1. AlClH (I4/mmm): hybrid DFT (HSE06) theoretical smallest valence-to-conduction band gap at the same k-point 3.298 eV
2. Cs2O5P2S (Imm2): MACE-MPA-0+D3(BJ) (machine-learned potential) formation energy from the elements -2.07 eV per atom
3. Sc6O (P-31m): AM05 lowest zone-center optical phonon frequency (negative if imaginary) 152.7 cm⁻¹
4. Ca3GeO8Sr3 (C2/m): DFT (r2SCAN) highest zone-center phonon frequency of the computed cell 544.2 cm⁻¹, Ca6GeO8–Sr6GeO8 mixing energy (Fm-3m endmembers as reference) 33.00 meV atom⁻¹